DFT results

We ran r2SCAN+D3(BJ) on As substituting for S (site 4 of 4) in Sn2S2SeTe [P1] (1 in 8) and found that its electronic density of states near the Fermi level (within about 0.4 eV) is 0.236 states/eV per atom. We ran r²SCAN on N substituting for C in SnSiC2 [P-4m2] (12.5% N) and found that its computed widest gap in the density of states around E_F is 0.564 eV and its computed energy gap between occupied and unoccupied states is 0.000 eV. We ran GGA-PBEsol on the rhombohedral C₂NbTa (11-20) surface [R-3m, No. 166] (7.9 Å thick layer) (remark: doubtful: it includes the strain energy of another functional's geometry) and found that its surface energy σ is 3.61 J/m². We ran PET-OMat-S (machine-learned potential) on tetragonal B₂CFeLuNi [I-4m2, No. 119] and found that its atomic volume is 10.7 A^3/atom. We ran GGA-PBEsol on In5P3Sb2 [I-4m2] and found that its C44 is 32.47 GPa, its isotropic Poisson ratio (VRH) is 0.299, its empirically estimated Vickers hardness is 3.861 GPa, its polycrystalline longitudinal elastic wave velocity v_l is 4.121 km/s, its aggregate shear-wave velocity V_S is 2.208 km/s and its elastic-constant Debye temperature T_D is 239.4 K. We ran PBE+D3(BJ) on sulfur at the selenium position in 2H-tungsten diselenide (substituted fraction x = 1/16) and found that its lattice parameter a is 3.269 Å, its c-axis lattice parameter is 12.75 Å, its average distance from the impurity site to the 3 nearest atoms is 2.412 Å and its relative change in mean atomic volume is -0.707 %. When Zr2Si2SO7 [Cm] is calculated with SCAN, the harmonic average of the effective mass of holes over crystal directions is 1.572 mₑ. We ran GGA-PBEsol on a neutral selenium-on-antimony antisite defect (next to 3 S and 3 Se) in a sheet of SSb₂SeTe (cell size N_atoms = 35) (remark: doubtful) and found that its vacuum work function is 5.42 eV.